Calculated properties

Within derived from strained cells' stresses (r2SCAN+rVV10), TlInSe2 [R-3m] (temperature: 600, carriers: electrons, doping: 19) is found to have a speed of longitudinal sound of 3.3 km/s.